{"formula": "interstitial-type Cl defect near the boundary of non-crystalline HfO2 on non-crystalline In3GaZn2O8", "case": "0.3 Å into the amorphous In3GaZn2O8 from interface 2, bonded to 1 O + 1 Zn at charge +1, bonded to 2 Hf + 1 Zn at charge -1", "xc": "HISS", "remark": "one site in one model; a metastable level in HSE06; includes a wider rearrangement of the stack; the defect moves or rebonds away from this site; not converged with the cell's size; the same calculation in HSE06 missed its lab check", "(0/-1) charge transition level above the a-In3GaZn2O8 VBM [eV]": 1.28}